According to rev-vdW-DF2, an ordered monolayer of the carboxylic acid C12H22O2 (R-COOH → RCOO* + ½ H2, R = undec-10-enyl) on clean Ir(111) (4.49 × 10¹⁴ molecules/cm², 2 per cell) (remark: not checked against measurements; a thicker slab probably binds a little more strongly) has a reaction energy per molecule (from the uncoated surface and the gas, negative if favourable) of -1.60 eV and a reaction energy per area (from the uncoated surface and the gas, negative if favourable) of -7.2 eV/nm². At the BEEF-vdW on rev-vdW-DF2 geometries level, an ordered monolayer of the carboxylic acid C11H5F17O2 (R-COOH → RCOO* + H*, R = 1H,1H,2H,2H-perfluorodecyl, H* on a surface anion) on pristine m-ZrO2(001) (1.86 × 10¹⁴ molecules/cm², 1 per cell) (remark: not checked against measurements; the surface may rebuild to a lower form; includes a rearrangement of the surface) shows a reaction energy per molecule (from the uncoated surface and the gas, negative if favourable) of -2.74 eV. According to r²SCAN+rVV10 on rev-vdW-DF2 geometries, an ordered monolayer of the carboxylic acid C12H24O2 (R-COOH → RCOO* + H*, R = undecyl, H* on a surface anion) on rutile SnO2, clean (110) surface (2.33 × 10¹⁴ molecules/cm², 1 per cell) (remark: not checked against measurements; sensitive to the slab's thickness) has a reaction energy per molecule (from the uncoated surface and the gas, negative if favourable) of -3.72 eV. At the rev-vdW-DF2 level, an ordered monolayer of the thiol C6H5F9S (R-SH → RS* + ½ H2, R = 1H,1H,2H,2H-perfluorohexyl) on pristine (110) face of NiAl (3.46 × 10¹⁴ molecules/cm², 2 per cell) (remark: not checked against measurements) shows a reaction energy per molecule (from the uncoated surface and the gas, negative if favourable) of -1.58 eV, a reaction energy per area (from the uncoated surface and the gas, negative if favourable) of -5.5 eV/nm² and a work function of the uncoated surface of 4.91 eV.